## defect chalcopyrite cadmium indium telluride in I-4, neutral indium-on-cadmium antisite, 35-atom cell, from the pure elements
PET-OMat-S+D3(BJ) (machine-learned potential) results
defect formation enthalpy ΔH_f: 0.19 eV

## tetragonal TiNiSi2 in P4/mmm, neutral silicon vacancy defect (site 2 of 2), 32-atom cell, from the pure elements
SevenNet-0 (machine-learned potential) results
remark: doubtful: it relaxed to a cell whose proportions differ from the given one's by over 8%
defect formation enthalpy ΔH_f: -3.50 eV

## monoclinic SnSi5C6 in Cm, neutral native carbon interstitial, 24-atom cell, from the pure elements
GGA-PBE results
defect formation enthalpy ΔH_f: 5.42 eV

## rhombohedral gallium phosphide (GaP) in R-3m, neutral native phosphorus interstitial, 28-atom cell, Ga-rich
PET-OMat-S (machine-learned potential) results
defect formation enthalpy ΔH_f: 3.30 eV

## tetragonal Ba3TaTi2O9 in P4/mmm, neutral native titanium interstitial, 30-atom cell, from the pure elements
GGA-PBE results
remark: doubtful
defect formation enthalpy ΔH_f: 5.39 eV

## orthorhombic IrCoNiSi6 in Imm2, neutral silicon vacancy defect (next to 1 Co, 1 Ir, 2 Ni and 6 Si), 36-atom cell, from the pure elements
revPBE results
remark: doubtful: it includes the strain energy of another functional's geometry
defect formation enthalpy ΔH_f: 1.64 eV

## In6GaAlN8 in P3m1, neutral N vacancy (site 1 of 4), 32-atom cell, from the pure elements
GGA-PBEsol results
defect formation enthalpy ΔH_f: 2.21 eV

## Cu6SeS5 in P3m1, neutral Cu vacancy (site 1 of 6), 36-atom cell, from the pure elements
DFT-LDA results
remark: doubtful: it includes the strain energy of another functional's geometry
defect formation enthalpy ΔH_f: 1.01 eV

## Ti4CN3 in P-3m1, neutral C vacancy, 32-atom cell, from the pure elements
PET-OMat-S (machine-learned potential) results
defect formation enthalpy ΔH_f: 1.88 eV

## monoclinic GeSi3C3Sn in Cm, neutral germanium vacancy defect, 32-atom cell, from the pure elements
DFT-LDA results
remark: doubtful: it includes the strain energy of another functional's geometry
defect formation enthalpy ΔH_f: 2.08 eV

## tetragonal GeSi5N8 in I-4, neutral nitrogen vacancy defect (next to 3 Si), 28-atom cell, from the pure elements
PET-OMat-S (machine-learned potential) results
defect formation enthalpy ΔH_f: 4.56 eV

## cubic Li2CdPd in Fm-3m, neutral lithium vacancy defect, 32-atom cell, from the pure elements
SevenNet-0 (machine-learned potential) results
defect formation enthalpy ΔH_f: 0.69 eV

## cubic cobalt orthosilicate (Co2SiO4) in Fd-3m, neutral silicon vacancy defect, 28-atom cell, from the pure elements
GGA-PBE results
defect formation enthalpy ΔH_f: 5.39 eV

## GeSb2STe3, neutral antimony-on-sulfur antisite in a sheet, 28-atom cell, from the pure elements
revTPSS results
remark: doubtful: it includes the strain energy of another functional's geometry
defect formation enthalpy ΔH_f: 1.06 eV

## cubic Ta2VOs in Fm-3m, neutral osmium vacancy defect, 32-atom cell, from the pure elements
GGA-PBE results
defect formation enthalpy ΔH_f: 4.46 eV

## GaAlNAs in P3m1, neutral Ga vacancy, 36-atom cell, from the pure elements
GGA-PBEsol results
defect formation enthalpy ΔH_f: -0.34 eV

## orthorhombic Zr4CN in Cmmm, neutral carbon vacancy defect, 24-atom cell, from the pure elements
PET-MAD-S 1.6 (machine-learned potential) results
defect formation enthalpy ΔH_f: 2.77 eV

## rhombohedral Li16Nb2N8O in R-3, neutral lithium vacancy defect (next to 6 Li and 4 N), 27-atom cell, from the pure elements
vdW-DF results
defect formation enthalpy ΔH_f: 2.56 eV

## orthorhombic B3Al3P5As in Pmm2, neutral phosphorus-on-aluminum antisite (next to 4 P), 24-atom cell, from the pure elements
r²SCAN results
remark: doubtful: it includes the strain energy of another functional's geometry
defect formation enthalpy ΔH_f: 3.11 eV

## hexagonal Ta3SnS6 in P6_3/mcm, neutral tantalum-on-tin antisite, 40-atom cell, from the pure elements
GGA-PBE results
defect formation enthalpy ΔH_f: -0.10 eV

## trigonal YAgMg in P31m, neutral magnesium vacancy defect (9-fold site), 27-atom cell, from the pure elements
r²SCAN results
defect formation enthalpy ΔH_f: 0.58 eV

## tetragonal lead selenide (PbSe) in I4/mmm, neutral selenium vacancy defect, under +1% of biaxial strain in the (001) plane, 32-atom cell, Se-rich
PET-OMat-S (machine-learned potential) results
defect formation enthalpy ΔH_f: 2.25 eV

## orthorhombic perovskite BTO, neutral barium vacancy defect, under +2.4% of biaxial strain in the (001) plane, 30-atom cell, from the pure elements
r²SCAN results
remark: doubtful: it includes the strain energy of another functional's geometry
defect formation enthalpy ΔH_f: 9.84 eV

## rhombohedral SnSi3Ge4 in R3m, neutral germanium vacancy defect (site 3 of 4), 32-atom cell, from the pure elements
DFT-LDA results
remark: doubtful: it includes the strain energy of another functional's geometry
defect formation enthalpy ΔH_f: 2.45 eV

## trigonal ZrSnTe4 in P3m1, neutral zirconium vacancy defect, 24-atom cell, from the pure elements
PBE+D3(BJ) results
defect formation enthalpy ΔH_f: 4.06 eV

## trigonal Zr2Pt3S3Se7 in P3m1, neutral zirconium vacancy defect (next to 6 Se), 45-atom cell, from the pure elements
PET-OMat-S (machine-learned potential) results
remark: doubtful: it includes the strain energy of another functional's geometry
defect formation enthalpy ΔH_f: 6.73 eV

## alpha-LiH2N, neutral lithium vacancy defect (4-fold site), 32-atom cell, from the pure elements
PET-OMat-S+D3(BJ) (machine-learned potential) results
defect formation enthalpy ΔH_f: 3.20 eV

## hexagonal beryllium selenide (BeSe) in P6_3mc, neutral native beryllium interstitial, under -3% of biaxial strain in the (0001) plane, 36-atom cell, Se-rich
r²SCAN results
remark: doubtful: it includes the strain energy of another functional's geometry
defect formation enthalpy ΔH_f: 6.55 eV

## monoclinic NaMgBO3 in C2/c, neutral magnesium-on-sodium antisite, 36-atom cell, from the pure elements
GGA-PBEsol results
defect formation enthalpy ΔH_f: 2.12 eV

## trigonal Ti4Al2CN in P-3m1, neutral nitrogen vacancy defect, 32-atom cell, from the pure elements
PET-OMAD-S (machine-learned potential) results
defect formation enthalpy ΔH_f: 5.01 eV

## orthorhombic CoNi3Si8 in Pmmm, neutral cobalt-on-silicon antisite (next to 2 Co, 2 Ni and 6 Si), 24-atom cell, from the pure elements
MACE-MPA-0 (machine-learned potential) results
defect formation enthalpy ΔH_f: 0.02 eV

## HfSn3O8 in C222, neutral Hf interstitial, 36-atom cell, from the pure elements
r²SCAN results
defect formation enthalpy ΔH_f: 0.94 eV